Calculated properties

a-InGaZnO4 (cooling rate 270 K/ps), Zn atom (bonded to 3 O and 1 H; to 4 O without the defect; 1.73 Å from the defect) at an O vacancy holding one H (charge -1; as H on metal; the missing O was bonded to 1 In, 1 Ga and 2 Zn; nearest metals Ga at 1.7 Å, Zn at 1.9 Å, In at 2.1 Å, Zn at 2.2 Å and Zn at 3.4 Å) by r²SCAN (remark: not checked against measurements; a learned potential made the glass; metals trap two of the electrons, and in HSE06 such forms are almost never as stable as charge +1; without the cell's charged background, about 0.2 eV higher per unit of positive charge; with the core hole its sign may differ) => initial-state zinc 1s core-electron binding energy minus its mean value in the film without defects 0.56 eV, initial-state Zn 1s core-level binding energy shift relative to the same atom in the defect-free structure 0.34 eV
bixbyite Y2O3, yttrium-site bismuth, in its lowest form at each charge by HSE (remark: not checked against measurements) => transition level ε(+2/0) measured from the VBM 1.82 eV, pressure coefficient of ε(+2/0) − EV 24 meV/GPa, pressure dependence of the (+2/0) level depth below EC, d(EC − ET)/dP 5 meV/GPa
the reaction CH3OH* → CH3* + OH* on Rh(111) precovered with 11.9 F per nm², 1.01 nm² cell by harmonic transition-state theory on r2SCAN+rVV10//rev-vdW-DF2 (remark: the same calculation in rev-vdW-DF2 missed its lab check on clean surfaces' barriers; the slab's lower magnetic state isn't used) => base-10 logarithm of the forward reaction rate constant in s⁻¹ at 200 °C -18.6, base-10 logarithm of the forward reaction rate constant in s⁻¹ at 300 °C -13.0, base-10 logarithm of the forward reaction rate constant in s⁻¹ at 400 °C -9.0, log₁₀(k_−1/s⁻¹), reverse step, per site with θ = 1 for each reacting adsorbate, T = 300 °C -2.9, decadic logarithm of the reactive sticking coefficient at 300 °C in the absence of blocking by the layer -16.5
ordered Hf0.5Zr0.5O2 (Pc), hafnium-site tantalum next to oxygen-site nitrogen, polar orthorhombic phase, Hf and Zr in alternate (001) planes, charge +2, on the O site with 2 Hf at 2.04 to 2.13 Å and 1 Zr at 2.17 Å, atom: N with 1 O at 1.55 Å, 1 Ta at 2.13 Å, 1 Hf at 2.18 Å and 1 Zr at 2.33 Å, part of the defect by HSE06 ΔSCF on r2SCAN geometries (remark: such values missed their lab check) => N 1s core-level binding energy shift relative to substitutional N on the O site in charge state -1 3.26 eV
wurtzite AlN (P63mc), interstitial N next to interstitial N, charge +1, C1 symmetry, local vibrational mode: the highest of 3, shared by the defect's N and N by HSE06 at r2SCAN's lattice => ω_harm 1353 cm⁻¹
InP (110) surface, no adsorbates, etch step *InF + HF(g) → *InF-F + H (on 1 P), where F is shared with In (HF splitting its H-F bond; once the site has reacted with 1 HF), 1.47 nm² cell by transition-state theory on r2SCAN+rVV10 (remark: not checked against measurements; a barrierless path may exist; a higher saddle may lie on the way; a lower path may exist) => base-10 logarithm of the forward rate constant in s⁻¹ at 25 °C, with the adsorbed state as the initial state 2.7, base-10 logarithm of the forward rate constant in s⁻¹ at 250 °C, with the adsorbed state as the initial state 7.4, base-10 logarithm of the forward rate constant in s⁻¹ at 600 °C, with the adsorbed state as the initial state 10.0
isolated Zn atom on 2×1-reconstructed Ge(100) with each dimer atom capped by one H by r2SCAN+rVV10 (remark: this method missed its lab check on barriers) => hopping barrier along the easiest diffusion direction 0.192 eV, second-lowest directional hopping barrier for surface diffusion 0.209 eV
C (Fd-3m), Ge on C's site next to Mg on C's site, in its lowest form at each charge by r²SCAN => lowest principal value of the defect elastic dipole, q = -1, Fermi energy at the valence-band maximum (expansion positive) 38.1 eV, elastic dipole P_mid (intermediate eigenvalue, positive for outward expansion of the crystal), charge -1, EF = VBM 62.2 eV, largest principal value of the elastic dipole tensor in charge state -1 with the Fermi level at the VBM (positive for lattice expansion) 63.4 eV
O migration at Ir(111) (toward the bulk), the most weakly bound atom of an adsorbed layer of 15.5 O atoms/nm² (9 per cell), with the others left on the surface, from its most stable site up to 2.15 Å deep to that 2.15 to 4.3 Å deep by r2SCAN+rVV10 on rescaled rev-vdW-DF2 geometries (remark: not checked against measurements; metastable, as a structure with a displaced host atom lies lower; a lower route may have been missed; the saddle leads to a state with a displaced host atom; not the effective barrier, as the route passes a lower minimum that would trap the atom) => transition-state energy relative to the initial state, excluding zero-point energy 3.35 eV
amorphous In-Ga-Zn oxide (In:Ga:Zn = 1:3:6), H atom (neighbours Ga at 1.59 Å (which has 3 O), Zn at 1.72 Å (4 O); nearest O at 2.29 and 2.48 Å) at an O vacancy with one H 4.0 Å away (charge 0; as H on metal; the missing O was bonded to 1 Ga and 3 Zn; the metals nearest to the vacant site are Zn at 1.6 Å, Zn at 1.7 Å, Zn at 1.8 Å, Zn at 3.5 Å and Zn at 3.5 Å) by LAK on r2SCAN geometries (remark: a learned potential made the glass; this form is never the stable one in HSE06) => l = 0 component of the spin population in the atom's PAW augmentation sphere 0.004 electrons
gaseous ClNO, name: nitrosyl chloride by binary-encounter-Bethe (BEB) theory on G0W0 levels//ωB97X-D3(BJ) (remark: not checked against measurements) => electron-impact total ionization cross section (TICS) at 100 eV 6.44 Å², electron-impact total ionization cross section (TICS) at 200 eV 5.25 Å², electron-impact total ionization cross section (TICS) at 500 eV 3.15 Å², electron-impact total ionization cross section (TICS) at 1000 eV 1.93 Å²
Y/Nb co-substituted Pca2₁ ZrO2 (Y on 6.25% of cation sites, Nb on 6.25% of cation sites), clamped to the polar phase's (001) plane at +2% biaxial strain, in its own lowest orientation, one quasi-random Zr28Y2Nb2O64 cell by HSE06 on r2SCAN+rVV10 geometries (remark: not checked against measurements) => energy of the highest filled state with respect to the polar Pca2_1 film's, with the anions as the alignment reference -0.02 eV, conduction band edge relative to that of the polar Pca21 film, with levels aligned at the anions 0.00 eV
ordered Mg0.125Zn0.875Se (F-43m), magnesium-site barium, an ordered alloy by DD-RSH-CAM => zero-phonon line (ZPL) for electron capture at q = +1 2.67 eV, relaxation energy for electron capture in charge state +1 0.40 eV, average phonon energy ⟨ħω⟩ for electron trapping at a defect of charge +1 17 meV, classical electron capture barrier for charge state +1 3.19 eV, PL band maximum ħω_max for radiative capture of a CBM electron in charge state +1 2.27 eV, luminescence band width at 300 K for capture of an electron by the defect with charge +1 0.35 eV
tetragonal SrTiO3 (I4/mcm), hydrogen interstitial next to titanium-site magnesium, charge -1 by r²SCAN => net Bader charge of one titanium atom located 3.3 Å from the centre of the defect 2.27 e, net Bader charge of one oxygen atom located 3.3 Å from the centre of the defect -1.32 e, q_Bader(O) averaged over 2 atoms 3.7 Å from the defect center -1.31 e, q_Bader(Ti) averaged over 2 atoms 3.9 Å from the defect center 2.27 e, q_Bader(Sr) averaged over 2 atoms 4.1 Å from the defect center 1.62 e, net Bader charge of one titanium atom located 4.3 Å from the centre of the defect 2.28 e
WSi2 (I4/mmm), stoichiometric crystal by PBEsol + transition-state theory with r2SCAN vibrations (remark: the same calculation in r2SCAN missed its lab check on diffusion in compounds; a lower path may exist; may not be converged with the cell's size) => local Arrhenius slope −kB ∂ln D/∂(1/T) at 300 °C for net-transport, non-tracer D of whole formula units along c 8.31 eV, lg(D∥c/(cm²/s)) for net, non-tracer transport of complete formula units, T = 100 °C -109.7, lg(D∥c/(cm²/s)) for net, non-tracer transport of complete formula units, T = 300 °C -70.6, lg(D∥c/(cm²/s)) for net, non-tracer transport of complete formula units, T = 400 °C -59.7
α-quartz SiO2(0001) surface with a geminal silanol density of 9.7 nm⁻², ordered monolayer of the silanetriol C6H3F5O3Si (O-H* + R-Si(OH)3 → O-Si(OH)2R* + H2O, R = pentafluorophenyl) by BEEF-vdW on rev-vdW-DF2 geometries (remark: this kind of calculation missed its lab check; the silanes aren't cross-linked; at one density or more, includes a rearrangement of the surface) => preferred areal density based on per-molecule energy (2.44 versus 3.25) 2.44 molecules/nm²
a-In-Zn-O (cation ratio In:Zn = 1:2), Zn atom (bonded to 5 O; 3.06 Å from the defect) at interstitial H (charge -1; as H on metal; nearest metals Zn at 1.6 Å, In at 2.2 Å, Zn at 2.4 Å, Zn at 3.1 Å and In at 3.3 Å) by r²SCAN (remark: such values missed their lab check; a learned potential made the glass; usually not the lowest form at this charge) => electric quadrupole interaction constant C_Q(⁶⁷Zn) 16.6 MHz, electric-field-gradient (EFG) asymmetry η 0.56
GaAl3P4 (P-43m), Li on Ga's site, an ordered alloy by r²SCAN => nearest-neighbour distance dNN of Li (neighbour: P), charge +4 2.48 Å, Li displacement from the ideal lattice site, charge state +4 2.38 Å, nearest-neighbour distance dNN of Li (neighbour: P), charge -1 2.38 Å, Li displacement from the ideal lattice site, charge state -1 0.06 Å, nearest-neighbour distance dNN of Li (neighbour: P), charge -2 2.39 Å, Li displacement from the ideal lattice site, charge state -2 0.01 Å
reaction Co(acac)* → Co(CH3C(O)CC(CH3)O)* + H* on Co/Si-terminated CoSi2(110), acac: acetylacetonate by rev-vdW-DF2 (remark: the surface itself rearranges; DFT didn't follow the whole path) => transition-state C–H bond length for the bond being broken 1.11 Å, absolute value of the transition-state imaginary frequency, frozen slab 279 cm⁻¹, Bader charge on the adsorbate in the transition state (net) -1.35 e, zero-point energy correction to the forward activation energy -0.06 eV
ordered Ga0.75Al0.25P (P-43m), phosphorus-site tin, an ordered alloy by HSE (remark: not checked against measurements) => transition level ε(+1/0) measured from the VBM 0.39 eV, transition level ε(+1/0) measured down from the CBM 1.90 eV, transition level ε(0/-1) measured from the VBM 0.73 eV, transition level ε(0/-1) measured down from the CBM 1.55 eV
zinc-blende ZnS, sulfur-site nitrogen, net spin 0 μB at charge +1 and 1 μB at charge 0 by HISS (remark: it has rearranged away from the named sites; a lower electronic state was found; the carrier changes its orbital on the way; one vibration describes it poorly; from an extrapolated curve; such barriers missed their lab check, and real ones can be far lower) => Eb,n (classical, CC diagram, q = +1 before capture) 0.00 eV
Ruddlesden-Popper Sr4Ti3O10 with 2 Sn for Ti in 2 formula units, lowest arrangement found, stress-free, space group Cmce by r2SCAN+rVV10 (remark: not checked against measurements; the Ruddlesden-Popper cell can't hold tilts that may lower it; functionals give different space groups) => effective coordination number (ECN) of titanium 6, largest titanium shift from the ideal position 0.11 Å, average distance from Sn to its bonded neighbors 2.036 Å, smallest nearest-neighbor distance around Sn 2.019 Å, effective coordination number (ECN) of tin 6, largest tin shift from the ideal position 0.00 Å
thermal ALD of RhSi on Si-terminated MnP-type RhSi(011) (axes b < a < c) from Rh(acac)(CO)2, then SiH3CH3, doses: 10 Pa for 2 s then 100 Pa for 10 s, with 5 s purges, acac: acetylacetonate by a mean-field microkinetic model on optB88-vdW//rev-vdW-DF2 (worse than guessing on published processes) (remark: this model missed its lab check; growth from the precursor alone may be false; the precursor already loosens a ligand as it lands; the model has no sink for the precursor's carbon, so any that stays limits growth; self-limited growth, with solid SiO2 favoured; the cycles swing, perhaps falsely, and their mean is taken) => net Rh growth per cycle at 400 °C 0.49 atoms/nm², net Si growth per cycle at 400 °C 0.65 atoms/nm²
reaction NiCp(NO)* → Ni(Cp)* + NO* on Al/Ni-terminated NiAl(110) precovered with 10.7 H per nm², 0.94 nm² cell by harmonic transition-state theory on RPBE//rev-vdW-DF2 (remark: the layer rearranges into a higher form than its reference, and a lower one may exist; the barrier may be too high, as the path starts above the reactants' lowest state; may be too fast, as any rise to the separated fragments isn't counted) => base-10 logarithm of the forward reaction rate constant in s⁻¹ at 200 °C 2.4, base-10 logarithm of the forward reaction rate constant in s⁻¹ at 300 °C 4.3, base-10 logarithm of the forward reaction rate constant in s⁻¹ at 400 °C 5.6
interstitial Na near the interface of amorphous HfO2 on amorphous In3GaZn2O8, 0.5 Å into the amorphous In3GaZn2O8 from interface 2, bonded to 5 O + 1 Zn at charge +1, Fermi level at the VBM of amorphous In3GaZn2O8, against bcc Na by HSE (remark: one site in one model; includes a wider rearrangement of the stack; a hybrid's energy for a metal is a doubtful reference; not checked against measurements) => E_f (q = +1) -3.09 eV
Al3Sc (Pm-3m), L12 structure, in compression along [100], other stresses relaxed by r²SCAN => bond distance r_Al–Sc (bond stretched most by the load, compressive strain 0%) 2.887 Å, bond distance r_Al–Sc (bond stretched most by the load, compressive strain 0.8%) 2.891 Å, bond distance r_Al–Sc (bond stretched most by the load, compressive strain 2%) 2.897 Å, bond distance r_Al–Sc (bond stretched most by the load, compressive strain 4%) 2.910 Å, bond distance r_Al–Sc (bond stretched most by the load, compressive strain 6%) 2.925 Å, bond distance r_Al–Sc (bond stretched most by the load, compressive strain 8%) 2.944 Å
gas-phase dissociative electron attachment e⁻ + LaEt2(OH) → LaEt(OH)⁻ + C2H5 by B2GP-PLYP-D3(BJ)//ωB97X-D3(BJ) (remark: not checked against measurements) => Eth (thermochemical, 0 K) 1.92 eV
HfO2 (Pca21), F on O's site next to F on O's site, charge +1, spin 1/2, on the O site with 3 Hf at a mean 2.10 Å and the O site with 3 Hf at a mean 2.10 Å, about C1 symmetry, nucleus: F with 3 Hf at 2.14 to 2.31 Å, part of the defect, 2.31 Å from the atom with the most spin by HSE (remark: this charge is never the stable one; the electron may be partly the host's own) => integrated spin magnetization in the atom's Voronoi volume 0.072 electrons, local s-channel spin population (PAW-sphere projection) 0.002 electrons, p-orbital spin population in the atom's PAW sphere 0.012 electrons
interstitial H near the interface of amorphous SiO2 on monolayer MoS2, 5.1 Å into the amorphous SiO2 from interface 2, bonded to 1 O at charge +1, bonded to 1 Si at charge -1, Fermi level at the VBM of monolayer MoS2, against H2 molecules by r2SCAN+rVV10 (remark: one site in one model; not checked against measurements) => E_f (q = 0) 2.19 eV
Mg diffusion along the coincidence interface of Ru(0001) with Ti-terminated TiN(111), matched at 16:13 surface cells, rotated by 13.9°, TiN strained by 0.3% and 0.3% by r²SCAN (remark: this method missed its lab check; an idealized interface) => energy penalty for substitutional occupancy by Mg relative to its most stable state there 0.00 eV, energy of the Mg_Ru–v_Ru pair above the most favourable Mg configuration there 1.57 eV
a W vacancy near the interface of amorphous HfO2 on monolayer WSe2, 3.2 Å into the monolayer WSe2 from interface 1, at a site bonded to 6 Se, Fermi level at the VBM of monolayer WSe2, against bcc W by HSE06+D3(BJ) (remark: one site in one model; the carrier is trapped on other atoms nearby; the defect moves or rebonds away from this site; a hybrid's energy for a metal is a doubtful reference; not checked against measurements) => E_f (q = +1) 4.92 eV, E_f (q = 0) 5.68 eV
rutile SnO2 (P42/mnm), Sc on Sn's site, net spin 1 μB at charge 0 and 0 μB at charge -1 by HISS + one-dimensional multiphonon theory with HSE06 coupling (remark: the carrier changes its orbital on the way; from an extrapolated curve; near or past the s-wave limit, so it only shows fast capture; such values missed their lab check badly, and real capture can be far faster) => hole capture cross section by direct multiphonon emission at 300 K for the defect in charge state -1 1.8e-12 cm²